DFT results

LAK ΔSCF on r2SCAN geometries gives a Zn atom (neighbours O at 1.90, 1.97 and 2.03 Å; H at 1.65 Å; nearest metal Ga at 2.97 Å; 1.65 Å from the defect) at an O vacancy holding two H (charge +2; as one H on metal and a hydroxyl; the missing O was bonded to 3 In and 1 Zn; nearest metals Zn at 1.7 Å, In at 2.2 Å, In at 2.3 Å, In at 2.5 Å and Zn at 3.0 Å) in amorphous InGaZnO4 (remark: not checked against measurements; a learned potential made the glass; without the cell's charged background, about 0.2 eV higher per unit of positive charge) a Zn 2p core-level shift (CLS) from the mean Zn binding energy in the pristine film of 0.53 eV.